When hafnium(III) nitride [Fm-3m, #225] (under [100] uniaxial tensile stress) is calculated with r2SCAN, the initial modulus of elasticity is 608 GPa.

When Ga2O3 [C2/m] (β-gallia-type structure, axes b < c < a, β = 104°, in tension along [101], other stresses relaxed) is calculated with r2SCAN, the initial modulus of elasticity is 151 GPa.

We ran r2SCAN on NiSi [Pnma] (MnP-type structure, axes b < a < c, in tension along [001], other stresses relaxed) and found that its initial modulus of elasticity is 152 GPa.

When hafnium dioxide [P21/c, #14] (baddeleyite, a < b < c, β = 100°, uniaxial tensile stress along [101]) is calculated with r2SCAN, the initial modulus of elasticity is 270 GPa.

We ran r2SCAN on elemental tantalum [Im-3m, #229] (under [211] uniaxial tensile stress) and found that its initial modulus of elasticity is 179 GPa.

We ran r2SCAN on ruthenium monosilicide [Pm-3m, #221] (under [111] uniaxial tensile stress) and found that its initial modulus of elasticity is 207 GPa.

We ran r2SCAN on nickel monoaluminide [Pm-3m, #221] (under uniaxial compression along [111], all other stress components relaxed) and found that its initial modulus of elasticity is 319 GPa.

When calcium difluoride [Fm-3m, #225] (CaF2-type, under uniaxial tensile stress along [100]) is calculated with r2SCAN, the initial modulus of elasticity is 151 GPa.